Formula, Space group, System, Method, Remark, Result
NbPtAl, P-62m, lattice fixed to that of NbPtIn, optPBE-vdW, -, mean density of states in a window of roughly ±0.2 eV centred on EF 0.825 states/eV per atom
lead dioxide, I4_1/amd, "+3% biaxial strain parallel to (100), zero out-of-plane strain", GGA-PBEsol, -, mean density of states in a window of roughly ±0.2 eV centred on EF 0.731 states/eV per atom; E_strained − E_unstrained 20.39 meV per atom; average in-plane stress (tensile positive) 6.159 GPa
NiAl5, P-3m1, -, MS0, -, mean density of states in a window of roughly ±0.2 eV centred on EF 0.377 states/eV per atom
Ti2CSn, Ama2, -, GGA-PBEsol, -, mean density of states in a window of roughly ±0.2 eV centred on EF 0.831 states/eV per atom
Hf2TiW3C2, P3m1, +2.25% biaxial strain in the (0001) plane, GGA-PBEsol, -, mean density of states in a window of roughly ±0.2 eV centred on EF 0.980 states/eV per atom; E_strained − E_unstrained 16.72 meV per atom; average in-plane stress (tensile positive) 8.167 GPa
LaPtPb2Si, I4mm, +2.4% [110] uniaxial strain, HSE12, -, mean density of states in a window of roughly ±0.2 eV centred on EF 0.240 states/eV per atom
BaFe2SnO6, P4/mmm, -, optB88-vdW, doubtful, mean density of states in a window of roughly ±0.2 eV centred on EF 0.356 states/eV per atom
SrRhIrGe2, I-4m2, -, GGA-PBEsol, -, mean density of states in a window of roughly ±0.2 eV centred on EF 0.284 states/eV per atom
SnSeTe, I2_12_12_1, lattice fixed to that of GeSeTe, GGA-PBEsol, doubtful: it relaxed to a cell whose proportions differ from the given one's by over 8%, mean density of states in a window of roughly ±0.2 eV centred on EF 0.127 states/eV per atom
WRh2, I4/mmm, -, AM05, -, mean density of states in a window of roughly ±0.2 eV centred on EF 0.704 states/eV per atom; mean magnitude of the group velocity on the Fermi surface 5.692 10⁵ m/s
Sc2Bi2TeSe, P4mm, "(100) biaxial strain, ε = -1%", r²SCAN+rVV10, -, mean density of states in a window of roughly ±0.2 eV centred on EF 0.143 states/eV per atom; E_strained − E_unstrained 1.500 meV per atom; average in-plane stress (tensile positive) -0.920 GPa
Pb3Si6C, Imm2, -, optB86b-vdW, -, mean density of states in a window of roughly ±0.2 eV centred on EF 0.194 states/eV per atom
Ti5Ta, Amm2, -, rSCAN, -, mean density of states in a window of roughly ±0.2 eV centred on EF 1.273 states/eV per atom
HfTaSTe3, P3m1, -, rVV10, -, mean density of states in a window of roughly ±0.2 eV centred on EF 0.651 states/eV per atom
RbAg3I6, Cmmm, at 1.5 GPa, HSE, -, mean density of states in a window of roughly ±0.2 eV centred on EF 0.240 states/eV per atom
In3Ag2Co2Sb3, P3m1, -, HSEsol+SOC, -, mean density of states in a window of roughly ±0.2 eV centred on EF 0.357 states/eV per atom